DFT results

According to r2SCAN, Cu2Ge3 (space group P63/mmc) has a theoretical E_g of 0.00 eV.